1. GaAs (gallium arsenide), C interstitial defect, charge 0, spin 1, about Cs symmetry, nucleus: As with 4 Ga at 2.42 to 2.46 Å, 4.91 Å from the atom with the most spin, mean of 2 alike: PBEsol on HSE06 geometries quadrupole coupling constant e²qQ/h of ⁷⁵As 14.7 MHz, net spin within the atom's Voronoi cell 0.035 electrons